r2SCAN run on rhombohedral ScRh4Ga3 [R-3m] (remark: metallic, and in good metals electrons carry most of the heat) finished: ratio of bulk modulus to shear modulus = 2.40, P-wave velocity V_P = 5.57 km/s, speed of sound (transverse waves) = 2.88 km/s, average elastic wave velocity v_m = 3.23 km/s, θ_D = 397 K, theoretical minimum κ_L = 1.1 W/(m K)
r2SCAN run on triclinic Y2Cu(SO4)2(TeO3)2 [P-1] finished: modulus of rigidity = 35.6 GPa, Young's modulus E = 88.9 GPa, lateral contraction ratio ν = 0.25, calculated density = 4.65 g/cm3, bulk modulus under hydrostatic loading = 57.3 GPa, elastic anisotropy index Aᵁ = 0.69
r2SCAN run on tetragonal ZrFeIn5 [P4/mmm] finished: ω_p = 3.42 eV, √⟨v_F²⟩ = 4.88 ×10⁵ m/s, interconnect figure of merit ρλ = 21.8 ×10⁻¹⁶ Ω m², ω_p,min = 3.18 eV, Drude plasma energy (maximum over directions) = 3.86 eV, product of bulk resistivity and mean free path (ρ_0λ) along the optimal axis = 17.5 ×10⁻¹⁶ Ω m²
r2SCAN+rVV10 run on Sr4PS2 [Cmcm] finished: ratio of bulk modulus to shear modulus = 1.61, P-wave velocity V_P = 4.74 km/s, speed of sound (transverse waves) = 2.76 km/s, average elastic wave velocity v_m = 3.06 km/s, θ_D = 293 K, theoretical minimum κ_L = 0.59 W/(m K)
r2SCAN run on tetragonal ZrIr2Zn [P4/mmm] finished: reflectance at 450 nm = 48 %, reflectance at 550 nm = 55 %, reflectance at 633 nm = 54 %, reflectance at 650 nm = 53 %
r2SCAN run on monoclinic Cu2Cd3Cl8 [C2/m] finished: r2SCAN-calculated gap in the absence of spin-orbit effects = 1.90 eV
r2SCAN run on X1-lanthanum oxyorthosilicate finished: elastic constant C44 = 52.8 GPa, elastic constant C55 = 67.5 GPa, elastic constant C66 = 57.0 GPa, elastic constant C15 = 1.1 GPa, elastic constant C25 = 13.9 GPa, elastic constant C35 = 8.0 GPa
r2SCAN run on monoclinic Zr2Pd3Cu2 [C2/m] (remark: metallic, and in good metals electrons carry most of the heat) finished: ratio of bulk modulus to shear modulus = 2.91, P-wave velocity V_P = 4.94 km/s, speed of sound (transverse waves) = 2.40 km/s, average elastic wave velocity v_m = 2.70 km/s, θ_D = 320 K, theoretical minimum κ_L = 0.86 W/(m K)
r2SCAN + spin-orbit coupling run on RbTl2CrBr6 [R-3] finished: MCA constant = 0.0083 MJ/m³, E_MAE = 0.017 meV per magnetic atom, μ₀M_spin = 0.10 T
HSE06 run on monoclinic MnGeS3 [P21/c] finished: calculated band gap = 2.85 eV
r2SCAN run on orthorhombic ScHf2P [Cmcm] finished: magnetisation μ_0M = 0.12 T, spin polarization at E_F = 9 %
r2SCAN+rVV10 run on triclinic C14H36Cd2Cl8N6 [P-1] finished: density of states effective mass for electrons = 2.0 m_0, conduction band effective density of states N_c at 300 K = 7.3e+19 per cm³, CB1–CB2 separation = 0.29 eV, m_h* = 11 m_0, valence band DOS mass = 8.5 m_0, N_V (300 K) = 6.3e+20 per cm³
r2SCAN+rVV10 run on monoclinic Y6P2Te3Se [C2/m] finished: L* = 56, a* value = -1, CIELAB yellow-blue coordinate b* = 1, C*_ab = 2
r2SCAN run on orthorhombic Ca2CoB10 [Pbam] finished: average Bader charge of Ca = 1.51 e, average Bader charge of Co = 0.16 e, average Bader charge of B = -0.32 e
r2SCAN run on tetragonal CrNiRh2 [I4/mmm] finished: imaginary dielectric function ε_2 (interband only) at 3 eV = 18, imaginary dielectric function ε_2 (interband only) at 5 eV = 6.3
r2SCAN run on orthorhombic Ba3Sr3Mo2N8 [P212121] finished: formation energy from the elements = -1.13 eV atom⁻¹
r2SCAN run on hexagonal AlHf4N2S [P-6m2] finished: real part of the dielectric constant at a wavelength of 633 nm = 0.10, imaginary part of the dielectric function at 633 nm = 19
r2SCAN run on tetragonal CrCoPt2 [P4/mmm] finished: L* = 84, a* value = 0.00, CIELAB yellow-blue coordinate b* = 1, C*_ab = 1
HSE06 run on triclinic C8H8NO9Pr [P-1] (remark: 4f levels left out) finished: calculated band gap = 3.63 eV
r2SCAN+U run on monoclinic SrTi3(BO3)4 [C2] finished: net magnetization = 0.00 μB/atom
r2SCAN+rVV10 run on monoclinic Ba2Ag2HfSe5 [C2/m] finished: zz component of the Hf electric-field-gradient tensor in its principal axis system = 8.07 ×10²¹ V/m², η_Q(Hf) = 0.98, size of the Hf NMR quadrupolar coupling C_Q = 658 MHz, highest NQR transition frequency for Hf = 126 MHz
r2SCAN+rVV10 run on tetragonal Rb7O2Br3 [I4/mmm] finished: first-neighbor distance r(Rb–O) = 2.62 Å, first-neighbor distance r(Rb–Br) = 3.49 Å
r2SCAN run on PtGaO4 [I41md] finished: ω_p = 0.82 eV, √⟨v_F²⟩ = 1.31 ×10⁵ m/s, interconnect figure of merit ρλ = 109 ×10⁻¹⁶ Ω m², ω_p,min = 0.61 eV, Drude plasma energy (maximum over directions) = 0.90 eV, product of bulk resistivity and mean free path (ρ_0λ) along the optimal axis = 89.9 ×10⁻¹⁶ Ω m²
r2SCAN+rVV10 run on triclinic C12H13CsO9 [P-1] finished: average Bader volume per Cs atom = 36.3 Å3, average Bader volume per H atom = 4.3 Å3, average Bader volume per C atom = 6.7 Å3, average Bader volume per O atom = 16.8 Å3
r2SCAN run on tetragonal MgInSn [I4mm] finished: first-neighbor distance r(Mg–Sn) = 3.15 Å, first-neighbor distance r(Mg–In) = 3.17 Å
r2SCAN run on monoclinic Ti2Zn2Al7 [C2/m] finished: Ti 3d orbital occupancy per atom = 3.2, occupied Ti 3d band centre relative to E_F = -1.52 eV, Zn 3d orbital occupancy per atom = 9.9, occupied Zn 3d band centre relative to E_F = -7.87 eV, Al 3p orbital occupancy per atom = 2.3, occupied Al 3p band centre relative to E_F = -3.65 eV
r2SCAN run on orthorhombic ScNiAl [Pnma] finished: ω_p = 3.51 eV, √⟨v_F²⟩ = 4.08 ×10⁵ m/s, interconnect figure of merit ρλ = 17.4 ×10⁻¹⁶ Ω m², ω_p,min = 2.78 eV, Drude plasma energy (maximum over directions) = 3.89 eV, product of bulk resistivity and mean free path (ρ_0λ) along the optimal axis = 14.2 ×10⁻¹⁶ Ω m²
r2SCAN run on InPuOS2 [P4/nmm] finished: Pu-site μ_spin magnitude (incl. SOC) = 3.92 Bohr magnetons, net μ_spin (SOC) = 4.43 μB per formula unit
r2SCAN + spin-orbit coupling run on CuSbS2 [Cc] finished: valence-band spin splitting = 11 meV, CB spin splitting = 43 meV, spin-splitting strength α in the conduction band = 0.26 eV Å
r2SCAN+rVV10 run on struvite-type RbMgPO4·6H2O finished: first-neighbor distance r(H–O) = 0.98 Å, first-neighbor distance r(P–O) = 1.53 Å, first-neighbor distance r(Mg–O) = 2.05 Å, first-neighbor distance r(Rb–O) = 2.90 Å
r2SCAN run on monoclinic La8CuAu2 [C2/m] finished: incompressibility = 36 GPa
r2SCAN run on tetragonal ordered ScGa0.8Al0.2 [P4/mmm] finished: L* = 81, a* value = 0.00, CIELAB yellow-blue coordinate b* = 2, C*_ab = 2